Calculated properties

Q: What does RPBE//r²SCAN+rVV10 give for the reaction C2H2(g) → C2H2* (addition to dangling bonds; one C atom bonds to each site) at the two atoms of one dimer (bare Ge and bare Ge) on 2×1-reconstructed Si(001), otherwise H-terminated (surface cell area 2.36 nm²) (remark: not checked against measurements)?
A: The adsorption energy before reaction (negative if bound) is -0.03 eV and the reaction energy (from the separated reactants to the product) is -1.43 eV.

Task: estimate the HSE06-D3(BJ)//r²SCAN+rVV10 with a ωB97M-V cluster correction result for the etch step (*Si)GeBr3 + HF(g) → *SiH + GeBr3F(g) (HF breaking the last Ge-Si back bond) on Si(111), with one H on each top Si atom (1.15 nm² cell) (remark: not checked against measurements).
Answer: adsorption energy before reaction (negative if bound) -0.22 eV, reaction energy (from the separated reactants to the separated products) 0.47 eV, reaction energy (from the separated reactants to the adsorbed products, before desorption) 0.09 eV and desorption energy of the gaseous product 0.39 eV

Task: estimate the ωB97M-V//r²SCAN+rVV10 result for the reaction O-Hf(NEtMe)3* + MeNH2 → O-Hf(NHMe)(NEtMe)2* + HNEtMe (co-reactant's ligand exchange; following O-H* + Hf(NEtMe)4 → O-Hf(NEtMe)3* + HNEtMe; the grafted Hf is bonded to one O and one OH of the surface) on α-cristobalite SiO2(101) terminated by 4.9 non-geminal single silanol groups per nm² (surface cell area 1.63 nm²) (remark: not checked against measurements).
Answer: adsorption energy before reaction (negative if bound) -0.74 eV and reaction energy (from the separated reactants to the separated products, at the best site found) -0.07 eV

Task: estimate the r²SCAN+rVV10 result for the reaction SiCl3CH3(g) → SiCl2CH3* + Cl* (dissociative adsorption; SiCl2CH3 goes to the C atom and Cl to the Si atom) at an atom of a step's edge and the lower terrace's nearest (bare Si and bare C) on stepped (000-1) surface of 4H-SiC (bilayer step height), all other surface sites capped by H (surface cell area 2.62 nm²) (remark: not checked against measurements).
Answer: adsorption energy before reaction (negative if bound) -0.51 eV and reaction energy (from the separated reactants to the product) -0.96 eV

Task: estimate the r²SCAN+rVV10 result for the etch step CF4(g) → CF3 (on 1 O and 1 Sr) + F (on 4 Sr and 1 Ti) (CF4 breaking its C-F bond) on SrO termination of the clean tetragonal SrTiO3(001) surface (surface unit cell of 1.21 nm²) (remark: not checked against measurements).
Answer: adsorption energy before reaction (negative if bound) -0.30 eV and reaction energy (from the separated reactants to the product) -3.35 eV

Task: estimate the HSE06-D3(BJ)//r²SCAN+rVV10 result for the etch step CCl4(g) → CCl3 (on 1 Ga and 1 O) + Cl (on 2 Zn) (CCl4 breaking its C-Cl bond) on clean a-InGaZnO4 (surface unit cell of 1.16 nm²) (remark: not checked against measurements; one patch of a glass that a learned potential made).
Answer: adsorption energy before reaction (negative if bound) -0.97 eV and reaction energy (from the separated reactants to the product) -3.08 eV